Calculated properties

According to PBE0-D3(BJ)//ωB97X-D3(BJ), the product complex of the gas-phase ligand exchange Pt(CH3)2(cod) + AlI3 → Pt(CH3)(cod)I + Al(CH3)I2 (singlet; cod: 1,5-cyclooctadiene) (remark: not checked against measurements) has an enthalpy at 298 K relative to the separated reactants of -120.2 kJ/mol.
According to optB88-vdW//rev-vdW-DF2, SiHBr$_2$* on W(110) (remark: the same calculation in rev-vdW-DF2 missed its lab check; some starts fell apart, so it may be short-lived) has a formation energy (against HBr(g), SiH4(g) and H2(g)) of -3.93 eV.
At the r²SCAN level, the 14 O atoms (those within 4 Å of the defect) at an O vacancy holding two H (charge 0; as two H on metals; the missing O was bonded to 2 In and 2 Zn; nearest metals In at 2.0 Å, Zn at 2.1 Å, Zn at 2.2 Å, In at 2.9 Å and Ga at 3.1 Å) in amorphous In-Ga-Zn oxide (In:Ga:Zn = 1:1:4) (remark: not checked against measurements; a learned potential made the glass) shows a mean initial-state O 1s binding-energy shift (relative to the same atoms without the defect) of 0.11 eV.
At the HSE06 level, a titanium atom occupying a gallium lattice site in zincblende GaP (F$\bar{4}$3m, #216) (charge 0, spin 1/2, about D2 symmetry, nucleus: Ga with 4 P at 2.36 to 2.37 Å, 3.88 Å from the atom with the most spin, mean of 4 alike) shows a net spin on the atom (in its Voronoi cell) of -0.001 electrons, a net p spin on the atom (in its PAW sphere) of -0.001 electrons and a net d spin on the atom (in its PAW sphere) of -0.001 electrons.
At the DD-PBE0 on HSE06 geometries level, a complex of a missing hafnium atom and a fluorine atom occupying an oxygen lattice site in HfO$_4$Si (I4$_1$/amd, #141) (charge 0, spin 1/2, about C1 symmetry, nucleus: O with 1 Si at 1.61 Å and 2 Hf at 2.13 to 2.27 Å, 2.73 Å from the atom with the most spin) (remark: this charge is never the stable one) shows an isotropic ¹⁷O hyperfine coupling a of -1.75 MHz, an axial ¹⁷O hyperfine coupling b (A∥ = a + 2b) of -4.44 MHz and a net spin on the atom (in its Voronoi cell) of 0.022 electrons.
According to ωB97M-V//ωB97X-D3(BJ), the gas-phase ligand-exchange reaction Sn(N(CH$_3$)$_2$)4 + Al(CH$_3$)$_3$ → Sn(N(CH$_3$)$_2$)3(CH$_3$) + Al(N(CH$_3$)$_2$)(CH$_3$)$_2$ has a Eckart tunneling factor at the highest transition state (100 °C) of 1, a Eckart tunneling factor at the highest transition state (200 °C) of 1, a Eckart tunneling factor at the highest transition state (300 °C) of 1 and a Eckart tunneling factor at the highest transition state (400 °C) of 1.
At the HISS level, a gallium atom occupying a tin lattice site in rutile O$_2$Sn (P4$_2$/mnm, #136) (total spin moment of 2 μB in the +1 charge state and 1 μB in the 0 charge state, with a metastable structure in the 0 charge state) (remark: such barriers missed their lab check, and real ones can be far lower) shows a classical capture barrier from the configuration-coordinate curves (electron capture at charge +1) of 0.38 eV, a Marcus capture barrier (electron capture at charge +1) of 0.38 eV, a classical capture barrier from the configuration-coordinate curves (hole capture at charge 0) of 0.02 eV and a Marcus capture barrier (hole capture at charge 0) of 0.02 eV.
At the PBEsol on HSE06 geometries level, a complex of a carbon atom occupying an oxygen lattice site and a carbon atom occupying an oxygen lattice site in ordered Hf$_{0.5}$Zr$_{0.5}$O$_2$ (Pc, #7) (polar orthorhombic phase, Hf and Zr in alternate (001) planes, charge +1, spin 1/2, on the O site with 2 Hf and 2 Zr at a mean 2.19 Å and the O site with 2 Hf and 2 Zr at a mean 2.19 Å, about C1 symmetry, nucleus: C with 1 C at 1.30 Å, 2 Zr at 2.24 to 2.28 Å and 2 Hf at 2.43 to 2.62 Å, part of the defect and with the most spin) (remark: this charge is never the stable one) shows an isotropic ¹³C hyperfine coupling a of 2.29 MHz, an axial ¹³C hyperfine coupling b (A∥ = a + 2b) of 22.3 MHz and a net spin on the atom (in its Voronoi cell) of 0.252 electrons.
At the LAK on r2SCAN geometries level, an In atom (bonded to 5 O; 3.20 Å from the defect) at an O vacancy with one H 2.2 Å away (charge -1; as H on metal; the missing O was bonded to 1 In, 1 Ga and 1 Zn; the metals nearest to the vacant site are In at 1.6 Å, Ga at 1.7 Å, Zn at 2.5 Å, Zn at 2.7 Å and Ga at 3.7 Å) in amorphous InGaZnO4 (remark: such values missed their lab check, which had only other elements; a learned potential made the glass; metals trap two of the electrons, and in HSE06 such forms are almost never as stable as charge +1) shows a quadrupole coupling C_Q of ¹¹⁵In of -222 MHz.
At the r2SCAN+rVV10 on r2SCAN geometries level, Ta_i in CDO (SiCOH), CH3/Si = 2/3 (q = +1 e, Fermi level in mid-gap, arithmetic mean over the global-minimum sites of the cells) (remark: not checked against measurements; the glass is a bond-switching model) shows a solution energy (against bulk Ta) of 3.66 eV and a solution energy (against a free Ta atom) of -4.64 eV.
At the r²SCAN level, a Zn atom (bonded to 5 O at 1.95 to 2.23 Å) in amorphous InZnO_x (In/Zn = 1/5) (undefected host, quenched structure no. 4) (remark: such values missed their lab check; a learned potential made the glass) shows a quadrupole coupling C_Q of ⁶⁷Zn of 6.2 MHz and a field-gradient asymmetry η of 0.50.
At the PBEsol level, the band of the torsion of OH bonded to Si (2 modes per cell) at the reacting site after the step O-H* + MoCl5 → O-MoCl4* + HCl on α-cristobalite SiO2(101) with 4.9 single silanols per nm² (1.6 nm² cell) (remark: such values missed their lab check in r2SCAN+rVV10; the product may have lower forms; less sure, as it couples to atoms that were held) shows a harmonic wavenumber (intensity-weighted mean) of 523 cm-1.